Simulation summary

We ran TASK on a Ge vacancy near the interface of SiO2 on Si0.5Ge0.5(001) strained to Si (2.0 Å into the Si0.5Ge0.5 from interface 2, at a site bonded to 1 Ge + 3 Si) (remark: one site in one model; one charge is only metastable; the defect moves or rebonds away from this site; a nearby site is lower; a lower state of another sort isn't counted; includes a wider rearrangement of the stack; its rebonding leaves an atom further out short of a bond; not converged with the cell's size; the same calculation in HSE06 missed its lab check) and found that its transition level above valence band of Si0.5Ge0.5 (-2/-3) is 0.80 eV.